## hydroxylated (-111) surface of monoclinic HfO2 with 2.3 terminal and 2.3 bridging OH groups per nm², surface Hf atom (bonded to 6 O, and to O of the adsorbate; 1.6 Å below the adsorbate-free surface's top heavy atom; one of 3 alike) beside intact adsorbed Co(CO)3(NO), θ = 0.76 nm⁻²
PBEsol ΔSCF on r2SCAN+rVV10 geometries results
remark: its lab check passed, but had no case like this; a bond of the surface opens; less sure for a transition metal in a compound
hafnium 4f7/2 core-electron binding energy shift (ΔCEBE) from the same level in the substrate: 0.15 eV

## amorphous SiO2 surface with OH at an areal density of 4.1 nm⁻², Hf atom (in C12H28HfO4; bonded to 4 O, and to O of the surface) of reacted Hf(OiPr)4 (split into C9H21HfO3 (on O) and C3H7O (on Si)), θ = 0.34 nm⁻²
HSE06 ΔSCF on r2SCAN+rVV10 geometries results
remark: not checked against measurements; one small patch, and a learned potential made the glass; the surface is metastable, as it has a lower form; other products may be lower; less sure for a transition metal in a compound
core-level Hf 4f7/2 binding-energy shift (relative to Hf bonded to 4 O in gaseous Hf(OiPr)4): 0.08 eV

## clean (-111)-oriented monoclinic ZrO2 surface, Hf atom (in C4H12HfN2; bonded to 2 N, and to 3 O of the surface) of the adsorbed product of the step Hf(NMe2)3* → Hf(NMe2)2* + NMe2* (earlier: Hf(NMe2)4 dissociates at its bond to NMe2), θ = 0.75 nm⁻²
PBEsol ΔSCF on r2SCAN+rVV10 geometries results
remark: not checked against measurements; the product may have lower forms; less sure for a transition metal in a compound
ΔBE(Hf 4f7/2) vs. Hf bound to 4 N in Hf(NMe2)4(g): 1.47 eV

## Mo(110)-(2×1)-O (θ = 1/2, 3-fold hollow sites), Hf atom (bonded to 4 N, and to 2 O of the surface) of intact adsorbed Hf(NEtMe)4, θ = 0.55 nm⁻²
r2SCAN ΔSCF on r2SCAN+rVV10 geometries results
remark: not checked against measurements; at best metastable, as a reacted form is lower; less sure for a transition metal in a compound
core-level Hf 4f7/2 binding-energy shift (relative to Hf bonded to 4 N in gaseous Hf(NEtMe)4, after adding the adsorbate-free surface's work function): 0.62 eV
initial-state part of the Hf 4f7/2 shift (relative to Hf bonded to 4 N in gaseous Hf(NEtMe)4, after adding the adsorbate-free surface's work function): 2.31 eV
final-state (screening) part of the Hf 4f7/2 shift (relative to Hf bonded to 4 N in gaseous Hf(NEtMe)4, after adding the adsorbate-free surface's work function): -1.69 eV

## hydroxylated bixbyite In2O3(111), with 3.4 bridging OH per nm², Hf atom (in Cl3Hf; bonded to 3 Cl, and to 3 O of the surface) of reacted HfCl4 (split into Cl3Hf (on In and O) and Cl (on In)), coverage 0.56 per nm²
PBEsol ΔSCF on r2SCAN+rVV10 geometries results
remark: not checked against measurements; other products may be lower; less sure for a transition metal in a compound
Hf 4f7/2 chemical shift referenced to the hafnium atom bonded to 4 Cl in the free HfCl4 molecule: -3.17 eV